First-principles data

Formula & Case & Functional & Largest F-Re-O angle [degrees] & O-Re-O angle [degrees] \\
\hline
gaseous ReO2F3 & name: trifluorodioxorhenium & ωB97X-D3(BJ) & 126 & 109 \\